First-principles data

(112̄0) Au₂Cu₃InSn₆ surface in R3̄, rhombohedral, t_film = 11.2 Å | r2SCAN+SOC (remark: doubtful: it includes the strain energy of another functional's geometry) | surface energy 0.59 J/m²